C solute at the Σ19(116)[1-10] symmetric tilt GB in bcc Mo, 1.63 solute atoms per nm² by r²SCAN (remark: this method missed its lab check) => ΔE_seg of the lowest-energy segregation site vs. the most stable bulk Mo site (negative = favourable) -2.50 eV